Simulation summary

Calculations on gaseous Mo(MeCp)(CO)(NO) (name: carbonyl(methylcyclopentadienyl)(nitrosyl)molybdenum) with ωB97M-V//ωB97X-D3(BJ) yield a proportion of Mo 4d character in the vertically ionised molecular orbital of 70 %, a proportion of C 2p character in the vertically ionised molecular orbital of 17 %, a proportion of O 2p character in the vertically ionised molecular orbital of 9 % and a root-mean-square orbital radius r_rms of the electron removed by vertical ionization of 1.7 angstrom. With PBEsol + Boltzmann transport with a constant mean free path, we obtain for Li2AuTl in F-43m (r2SCAN structure) (remark: the same calculation in r2SCAN missed its lab check; the lattice has imaginary phonons at 295 K in one or more functionals) an apparent carrier density 1/(e·abs(⟨RH⟩)) at 295 K of 10.5 ×10²² cm⁻³ and a Hall mobility per nm of mean free path at 295 K of 0.560 cm2/V·s. Calculations on the point defect Na_{Si} in diamond cubic Si with r²SCAN (remark: the spin is unsure) yield a no. of unpaired electrons for defect charge 0 of 1 and a m_loc(Na), q = 0, PAW-sphere projection of 0.00 Bohr magnetons. Calculations on the reaction Si-Si + H2 → Si-H + H-Si of one molecule with one Si-Si bond in a-Si:H with C_H = 10 at.% (simulation cell: H12Si108) (at one 2.37 Å bond selected for its low-energy transition state, attacked Si coordinated to 4 Si, leaving Si to 4 Si at 84°, 121° and 131° to that bond) with r2SCAN+rVV10 (remark: this method missed its lab check on reaction energies; a learned potential made the glass; some cells of the glass have a lower form) yield a ΔG_rxn (25 °C, each gas at 1 bar) of 0.69 eV, a ΔG_rxn (400 °C, each gas at 1 bar) of 1.18 eV and a ΔG_rxn (900 °C, each gas at 1 bar) of 1.82 eV. Calculations on HfN in Fm-3m, No. 225 (shear plane (001), shear direction [110], remaining stresses zero) with GGA-PBEsol yield a true shear stress τ at γ = 1.4% of 1.79 GPa, a true shear stress τ at γ = 3.5% of 4.50 GPa, a true shear stress τ at γ = 7% of 9.03 GPa, a true shear stress τ at γ = 10.5% of 13.8 GPa, a true shear stress τ at γ = 14% of 18.5 GPa and a true shear stress τ at γ = 17.5% of 22.9 GPa. Calculations on the first intermediate in the aqueous cleavage of the Si-As bond of SiH2(OH)-AsH2 (a cluster model of arsenic-doped silicon) by OH⁻ (3 further explicit waters, etchant at 1 mol/L, associative path; at this point: adduct) with B3LYP-D4/C-PCM yield a Si–As(leaving group) distance of 2.674 angstrom. With ωB97M-V//ωB97X-D3(BJ), we obtain for the gas-phase dissociative electron attachment e⁻ + GeMe(NH2) → GeMe + NH2⁻ (remark: not checked against measurements) a thermochemical reaction threshold ΔE(0 K) of 3.09 eV. With ωB97M-V/SMD//B3LYP-D4 with no outer waters, we obtain for [Hf(C2H2O3)(OH)2(H2O)3](aq) (pentagonal bipyramidal, singlet, ligand bound by 1 alcohol O and 1 carboxyl O; ligand, in any protonation state: glycolate) a HOMO level of -9.680 eV, a LUMO energy (may be a diffuse state) of 0.599 eV, a continuum solvation energy of -235.1 kJ/mol and an electric dipole moment of 20.29 D. With PBE0-D3(BJ)/SMD//B3LYP-D4, we obtain for the aqueous reaction H3PO4 + Ge(OH)3(NHGe(OH)3) → P(O)(OH)2(OGe(OH)3) + Ge(OH)3(NH2) (1 molar in pure water, molecules treated as undissociated, explicit solvent omitted) (remark: checked against only a few measurements) a Gibbs free energy of reaction at 25 °C of -14.6 kJ/mol. Calculations on gold replacing rhodium at the pure edge (1/2)⟨110⟩ dislocation in Rh in Fm-3m, No. 225 (slip vector 1/2⟨110⟩ on (111), line sense along ⟨112⟩, one defect per 9.3 Å of dislocation length) with GGA-PBEsol yield a nearest-neighbor distance of Au in the bulk of 2.71 angstrom and a Lowdin charge of Au, bulk of 0.51 e. With r2SCAN+rVV10, we obtain for the reaction Zr-O + H2O → Zr-OH + H-O of one molecule with one Zr-O bond in a-ZrO2 (single typical site: bond length 2.05 Å, Zr under attack with 6 O neighbors, departing O with 3 Zr neighbors and angles to the bond of 99° and 125°) (remark: a learned potential made the glass; other bonds change too; the attacked bond doesn't fully break) a ZPE(TS) − ZPE(free gas) − ZPE(empty glass) of 0.04 eV and a zero-point energy correction to the reaction energy (relative to the free gas and the empty glass) of 0.11 eV. Calculations on Al-substituted rutile TiO2 with interstitial lithium (8-f.u. supercell, 2 Al_Ti, 2 Li_i) (most stable configuration found, fully relaxed cell, C2 symmetry) with GGA-PBEsol (remark: not checked against measurements) yield a lowest non-acoustic phonon frequency at the gamma point (26-atom cell, LO-TO splitting omitted) of 99 cm⁻¹ and a highest long-wavelength optical phonon frequency (26-atom cell, no longitudinal-transverse splitting) of 805 cm⁻¹. Calculations on the initial uptake of HfCl4 after the inhibitor acetic acid (100 Pa; a full layer wherever it stays) on MoO3 (amorphous, OH: 4.1 nm⁻², Mo native oxide model) vs SiO2 (amorphous, OH: 4.1 nm⁻²) (10 Pa precursor partial pressure) with transition-state theory on rev-vdW-DF2//r2SCAN+rVV10 (no better than guessing on published processes) (remark: this method missed its lab check on sticking probabilities; first steps on ideal surfaces, not a film's selectivity; one patch of a glass that a learned potential made; the limits are for a further step that takes 1 s or no time; the slab has a lower form; this approach missed its lab check on selectivity; uptake on SiO2 may be too low; uptake on oxidised Mo is rough) yield a lower limit of the base-10 logarithm of the rate of uptake on oxidised Mo relative to that on SiO2 at 150 °C of -0.9 and an upper limit of the base-10 logarithm of the uptake rate on oxidised molybdenum relative to SiO2 at 150 °C of 3.3. Calculations on the point defect Cl_{C} in cubic TaC with GGA-PBEsol (remark: not checked against measurements) yield a triply degenerate eigenvalue of the elastic dipole tensor (> 0 for dilatation of the crystal) of 23.7 eV. Calculations on AlN in the B4 (wurtzite) structure (stress-free, uniform polarization reversal through the layered hexagonal structure) with GGA-PBEsol yield a Ps along c (ΔP/2) of 133.8 μC/cm2. Calculations on P substituting for W at the (103)[010] symmetric tilt grain boundary in C11b WSi2 (one solute atom per 1.00 nm²) with r²SCAN (remark: not checked against measurements) yield a free-surface minus interface segregation energy per solute atom (Rice-Wang, negative = embrittling), with the most stable site on either fracture surface of -3.94 eV, a ΔW_sep (solute at its lowest-energy fracture-surface site) of -0.63 J/m² and a fracture-surface segregation energy, lowest over the sites of both surfaces, relative to substitutional solute in bulk WSi2 (negative = attractive) of -5.52 eV. With r²SCAN, we obtain for the O_{i}–As_{Si} pair in 4H-SiC (ground-state configuration in each charge state) (remark: not checked against measurements) a relaxation volume for q = +1, EF at the VBM of 12.3 Å³, an Ω_rel for q = +1 with EF at the conduction-band minimum of 12.7 Å³, a biaxial strain coefficient of the formation energy ((001) plane, tensile strain positive) in charge state +1, Fermi energy at the valence-band maximum of -140 meV/%, a strain sensitivity of the defect formation energy under [100] uniaxial tensile stress, signed minimum over orientations (q = +1, Fermi level at VBM) of -72 meV/% and an upper limit over orientations of the formation energy vs. tensile strain slope, uniaxial stress along [100], charge +1, Fermi energy at the valence band edge of -23 meV/%. With r2SCAN ΔSCF on r2SCAN+rVV10 geometries, we obtain for a C atom (in a molecule with no bond to the surface; bonded to H, O and 2 C) of intact adsorbed iPrOH on α-cristobalite SiO2(101) slab with single (Q3) silanols at a coverage of 4.9 nm⁻² (adsorbed at a surface density of 0.61 × 10¹⁴ per cm²) (remark: not checked against measurements) a core-level C 1s binding-energy shift (relative to C bonded to H, O and 2 C in gaseous iPrOH) of 0.26 eV, an initial-state part of the C 1s shift (relative to C bonded to H, O and 2 C in gaseous iPrOH) of 0.96 eV and a final-state (screening) part of the C 1s shift (relative to C bonded to H, O and 2 C in gaseous iPrOH) of -0.70 eV. Calculations on an In atom (bonded to 5 O; 2.83 Å from the defect) at an O vacancy holding one H (charge -1; as H on metal; the missing O was bonded to 2 Ga and 2 Zn; nearest metals Zn at 1.3 Å, Zn at 1.6 Å, Ga at 2.3 Å, In at 2.8 Å and Ga at 3.2 Å) in amorphous InGaZnO4 generated with a cooling rate of 3 K/ps with LAK on r2SCAN geometries (remark: such values missed their lab check, which had only other elements; a learned potential made the glass; it may ionize in a larger cell; metals trap two of the electrons, and in HSE06 such forms are almost never as stable as charge +1; the sign means little, as η is near 1) yield a ¹¹⁵In C_Q of -141 MHz. With transition-state theory on HSE06-D3(BJ)//r2SCAN+rVV10, we obtain for the reaction [C2H3O2]* + HfI4 → I* + [C2H3O2]HfI3 at a full inhibitor layer of acetic acid (bound by AcOH + NH2* → C2H3O2* + NH3; 4.3 per nm²) on amorphous Si3N4 with 4.3 NH2 and 4.3 NH per nm² (1.16 nm² cell, gas at 10 Pa) (remark: not checked against measurements; its edge-sharing tetrahedra may be unusually reactive; one patch of a glass that a learned potential made; the slab has a lower form; with estimated vibrations) a log10 of the rate constant from the adsorbed state in s⁻¹ at 250 °C of -14.8. With B2GP-PLYP-D3(BJ)//ωB97X-D3(BJ), we obtain for the gas-phase dissociative ionization e⁻ + Hf(OMe)3(SMe) → Hf(OMe)3⁺ + SMe + 2 e⁻ (remark: not checked against measurements) a thermochemical reaction threshold ΔE(0 K) of 9.83 eV. With harmonic transition-state theory on RPBE//rev-vdW-DF2, we obtain for *Ti(CH3)2 + *H → *Ti(CH3) + *CH4 over Si-terminated TiSi(210) (cell axes b < c < a) (remark: the saddle is only one stage's, and another may be higher; DFT didn't follow the whole path) a log10(k_rev/s⁻¹) at 300 °C, per site at unit coverages of 8.2. Calculations on gaseous PH2Me (name: methylphosphine) with ωB97M-V//ωB97X-D3(BJ) (remark: not checked against measurements) yield an adiabatic ionisation energy of 8.95 eV. Calculations on conversion of surface-bound cyclo[C(CHC)CH(O)CCHCHCH] to cyclo[C(CHC)CCHCHCCH(O)] by O adatoms, with OH* as co-product, on Ru(10-15) with RPBE//rev-vdW-DF2 (remark: not checked against measurements) yield a ΔEr (each adsorbed species calculated separately) of 0.46 eV.